Computed values

At the r²SCAN with HSE06's shift level, (SnO₂)₀.₅₉₅(ZnO)₀.₃₂₄(In₂O₃)₀.₀₈₁ glass (remark: a learned potential made the glass) shows a real part of the refractive index at 633 nm of 2.094.
According to r²SCAN, amorphous Si70Mg25Y5 oxide (remark: a learned potential made the glass) has an energy of formation of -2.971 eV/atom.